{"compound": "cubic Ca3Pd6Ga2", "space_group": "#229", "method": "r2SCAN", "R(450 nm) [%]": 42, "R(550 nm) [%]": 52, "R(633 nm) [%]": 56, "R(650 nm) [%]": 55}
{"compound": "tetragonal Y2IrPtC", "space_group": "#123", "method": "r2SCAN", "R(450 nm) [%]": 41, "R(550 nm) [%]": 47, "R(633 nm) [%]": 49, "R(650 nm) [%]": 49}